R-3m NaLuS2(10-14) on P213 ZrOS(110); r²SCAN+rVV10; work of separation: 0.89 J/m²; shortest distance across: 2.29 Å; interface dipole: -0.70 eV
SiTe2(0001)/In2Ge2O7(010); r²SCAN+rVV10 (remark: this method failed a lab check: work of separation); work of separation: 0.52 J/m²
SrAl4O7(100)/OsAs2(010); r²SCAN+rVV10; work of separation: 0.75 J/m²; shortest distance across: 2.29 Å; interface dipole: -1.06 eV
RuP2(010)/As2Te3(001); r²SCAN+rVV10; work of separation: 0.76 J/m²; shortest distance across: 2.37 Å; interface dipole: 0.62 eV